Computed values

| Compound | Space group | Method | Remark | Electron effective mass [m_e] |
|---|---|---|---|---|
| Mg$_{3}$CdO$_{4}$ | P$\bar{6}$m2 | DFT (PBEsol) | - | 0.28 |
| Ge2Sn2S3Te | Amm2 | rVV10 | - | 0.34 |
| V$_{2}$S$_{5}$ (vanadium(V) sulfide) | P2$_{1}$/m | HSE06+D3(BJ) | - | 0.41 |
| Ir4Se3SF4 | R3m | r²SCAN+D3(BJ) | - | 1.08 |
| Pb2ZnSn3S6 | C2/m | DFT (PBEsol) | doubtful: the gap is so narrow that the bands may be inverted | 0.14 |
| Ba$_{2}$Ag$_{5}$BiS$_{6}$ | C2/m | DFT (PBEsol) | - | 0.58 |
| K$_{2}$Ag$_{2}$TiSe$_{4}$ | C222 | r²SCAN+rVV10 | - | 0.86 |
| PbHg$_{3}$S$_{2}$Te$_{2}$ | Amm2 | r2SCAN meta-GGA | - | 0.25 |
| K$_{2}$PtSeS | C2/c | r2SCAN meta-GGA | - | 0.58 |
| Sr2CN2F2 | P-3m1 | DFT (PBEsol) | - | 0.61 |
| CuAl$_{2}$PSe$_{2}$ | I$\bar{4}$m2 | r2SCAN meta-GGA | doubtful | 0.51 |
| Al$_{4}$S$_{2}$TeSe$_{3}$ | P1 | SCAN+rVV10 | - | 0.38 |
| CsLiGa2S4 | I-4 | GAM | - | 0.38 |
| RbAsTe$_{2}$ | R3m | LAK | - | 0.14 |
| CuAlSTe | I2$_{1}$2$_{1}$2$_{1}$ | SCAN | - | 0.23 |
| Au1 Ba2 N1 | R-3m | DFT (PBEsol) | - | 0.20 |
| KAgCdSeS | P$\bar{1}$ | DFT (PBEsol) | - | 0.37 |
| CaMg$_{2}$P$_{2}$O$_{8}$ | R$\bar{3}$ | DFT (PBEsol) | - | 0.43 |
| Mg$_{2}$Hg$_{2}$SSe$_{3}$ | P3m1 | r2SCAN meta-GGA | - | 0.09 |
| Cd$_{2}$Hg$_{3}$Te$_{5}$ | R3m | HISS | - | 0.05 |
| NaLiTe | F$\bar{4}$3m | DFT (PBEsol) | - | 0.23 |
| In$_{4}$GaAs$_{4}$P | Imm2 | r2SCAN meta-GGA | doubtful: the gap is so narrow that the bands may be inverted | 0.02 |
| InAl2NP2 | Imm2 | MVS | - | 0.23 |
| SrGa2Se4 | I422 | r2SCAN meta-GGA | - | 0.34 |
| BaWS$_{4}$ | I4$_{1}$/amd | vdW-DF3-opt1 | - | 0.58 |
| Cd$_{5}$ZnS$_{3}$Se$_{3}$ | R3 | r2SCAN meta-GGA | - | 0.13 |
| PbP$_{2}$Te$_{4}$ | R$\bar{3}$m | DFT-LDA | - | 0.09 |
| Mg$_{3}$ZnO$_{2}$S$_{2}$ | C2 | DFT-LDA | - | 0.23 |
| CaLaNO | R3m | mBJ | - | 0.81 |
| Ca$_{2}$CdZn$_{3}$Te$_{6}$ | P3m1 | HSE06 hybrid DFT | - | 0.16 |
| TaSbO5 | P4/nmm | r2SCAN meta-GGA | - | 0.44 |
| BeMgCd$_{2}$TeSe$_{3}$ | Cm | PBEsol+D3 | - | 0.12 |